DFT results

cubic Cu3PSe4 (P-43m), (001) in-plane biaxial strain of +0.5%
functional: DFT-PBEsol
density of states within about 0.2 eV of the Fermi level: 0.334 states/eV per atom
energy relative to the unstrained cell: 0.230 meV/atom
mean in-plane stress, positive in tension: 0.345 GPa

tetragonal Mn-Al compound MnAl (P4/mmm), pressure: 10 GPa
functional: PBEsol+SOC
density of states within about 0.2 eV of the Fermi level: 0.979 states/eV per atom
largest spin moment on one atom: 1.755 μB
largest orbital moment on one atom, in size: 0.032 μB
measured: MnAl (τ, P4/mmm) at ambient pressure: ordered moment 1.94 μB (for Mn)

rhombohedral Ta-W compound TaW4 (R-3m), (11-20)-plane biaxial strain: +2%, cell clamped out of plane
functional: DFT-HSE06
density of states within about 0.2 eV of the Fermi level: 0.321 states/eV per atom
energy relative to the unstrained cell: 25.73 meV/atom
mean in-plane stress, positive in tension: 12.40 GPa

monoclinic zirconium tantalum carbide Zr2TaC2 (C2/c), at the lattice parameters of Ti2TaC2
functional: DFT-HSE06
density of states within about 0.2 eV of the Fermi level: 0.302 states/eV per atom

cubic Sc-Ag-Cu-Cd compound ScAgCuCd (F-43m)
functional: DFT-r2SCAN
density of states within about 0.2 eV of the Fermi level: 0.590 states/eV per atom
mean Fermi velocity: 5.403 10⁵ m/s

orthorhombic Mg-Ni-Cu compound MgNiCu (Imma)
functional: DFT-PBEsol
density of states within about 0.2 eV of the Fermi level: 0.565 states/eV per atom
shear modulus (Hill average): 55.35 GPa
Young's modulus (Hill average): 144.2 GPa
Drude plasma energy (mean over directions): 5.124 eV
resistivity times mean free path, ρλ (mean over directions): 9.597 10⁻¹⁶ Ω m²
Poisson's ratio (Hill average): 0.303

rhombohedral tantalum molybdenum antimonide Ta3Mo3Sb2 (R32), at the lattice parameters of V3Mo3Sb2
functional: HISS
density of states within about 0.2 eV of the Fermi level: 0.310 states/eV per atom

cubic C3GeSi4 (P-43m), pressure: 8 GPa
functional: DFT-r2SCAN
density of states within about 0.2 eV of the Fermi level: 0.125 states/eV per atom

trigonal hafnium tantalum tungsten nitride Hf2TaW2N5 (P3m1)
functional: DFT (LDA)
density of states within about 0.2 eV of the Fermi level: 0.278 states/eV per atom

tetragonal Hf-Ti-Nb-Cu compound HfTiNbCu (P4mm), at the lattice parameters of HfTiNbAu
functional: DFT-PBEsol
density of states within about 0.2 eV of the Fermi level: 1.250 states/eV per atom
mean Fermi velocity: 3.083 10⁵ m/s
Drude plasma energy (mean over directions): 4.757 eV
Drude plasma energy (in the basal plane): 5.089 eV
Drude plasma energy (along c): 4.012 eV
resistivity times mean free path, ρλ (mean over directions): 8.118 10⁻¹⁶ Ω m²

TaSi2C3 (P3m1), +2% uniaxial strain along [0001], other dimensions held
functional: DFT-r2SCAN
density of states within about 0.2 eV of the Fermi level: 0.363 states/eV per atom
energy relative to the unstrained cell: 6.410 meV/atom
uniaxial stress, positive in tension: 8.582 GPa

Ag5Cu (Pmmm)
functional: vdW-DF-cx
density of states within about 0.2 eV of the Fermi level: 0.269 states/eV per atom